DFT (PBEsol) predicts that ordered Mg0.5Zn0.5O (P3m1) (under 5 GPa pressure) has a volume strain εV of -3.464 %.